DFT results

[HSE06] cubic InP (F-43m), P-site B (B_P), charge q = 0, 2S = 2 (remark: rough, as its electronic state depends on the k-points): on-site spring constant k_min of boron in the most compliant direction = 4.8 eV/Å², on-site IFC of B (intermediate axis) = 4.8 eV/Å², maximum principal value of the onsite force-constant tensor Φii of the boron atom = 11.4 eV/Å²